RuNiGe2 [P21], (100) surface, 4.8 Å film by r2SCAN => work function 4.53 eV
BiPb [No. 11], (010) surface plane, 13.4 Å thick film by PET-OMAD-S (machine-learned potential) (remark: doubtful) => surface energy 0.37 J/m2
LiNO2 [No. 44], (010) surface plane, 12.9 Å thick film by PBEsol => theoretical smallest direct gap 1.860 eV
ordered W0.5Mo0.5S1.75Te0.25 [No. 156], As at the S position (site 5 of 7), 1 out of 21 by r²SCAN+D3(BJ) => lattice constant a 3.222 Å, lattice constant c 25.02 Å, mean distance from the doped site to its 3 nearest neighbours 2.534 Å, change in volume per atom 0.122 %